DFT results

| crystal | case | theory | remark | result |
|---|---|---|---|---|
| the gas-phase insertion MoOCl4 + SiCl2 → MoO(SiCl3)Cl3 | - | ωB97M-V//ωB97X-D3(BJ) | this method missed its lab check on transition metals' reaction enthalpies | ΔrH(298 K) -198.2 kJ mol⁻¹; ΔG of reaction at 100 °C and 1 bar -134.0 kJ mol⁻¹; ΔG of reaction at 200 °C and 1 bar -116.0 kJ mol⁻¹; ΔG of reaction at 300 °C and 1 bar -98.0 kJ mol⁻¹; ΔG of reaction at 400 °C and 1 bar -80.1 kJ mol⁻¹ |
| gas-phase reaction SiCl3CH3 → CH3 + SiCl3 | - | ωB97M(2)//PBE0-D3(BJ) | not checked against measurements | ΔrH(298 K) 401.5 kJ mol⁻¹ |
| metathesis reaction In(CH3)3 + SiH2I2 → In(CH3)2I + SiH2ICH3 in the gas phase | - | CCSD(T)//ωB97X-D3(BJ) | not checked against measurements | ΔrH(298 K) -113.2 kJ mol⁻¹ |
| protonolysis reaction AlCl3 + HN(CH3)2 → Al(N(CH3)2)Cl2 + HCl in the gas phase | - | PBE0-D3(BJ)//ωB97X-D3(BJ) | - | ΔrH(298 K) 51.9 kJ mol⁻¹ |
| the gas-phase ligand exchange TiBr4 + Si2H6 → TiHBr3 + SiH3SiH2Br | - | r2SCAN-D4//ωB97X-D3(BJ) | not checked against measurements | ΔrH(298 K) 103.9 kJ mol⁻¹ |
| gas-phase reaction HfI4 + Si(NH2)3 → HfI3 + SiI(NH2)3 | second reactant: a molecular model of a K centre, which is a threefold Si with an unpaired electron; surface modeled: silicon nitride | CCSD(T)//ωB97X-D3(BJ) | not checked against measurements; the pair has a much lower bound form, so the molecule may stay on the site instead; strong spin-orbit coupling is left out | ΔrH(298 K) 8.7 kJ mol⁻¹ |
| the gas-phase reaction GeH3(iBu) → GeH4 + Me2C=CH2 | - | r2SCAN-D4//PBE0-D3(BJ) | not checked against measurements | ΔH_rxn at 298 K 88.1 kJ mol⁻¹ |
| the gas-phase reaction Nb(NEt2)5 + H2O → Nb(NEt2)4(OH) + HNEt2 | - | PBE0-D3(BJ) | not checked against measurements | ΔH_rxn at 298 K -60.9 kJ mol⁻¹; reaction entropy change at 298 K, 1 bar 64 J/(mol K) |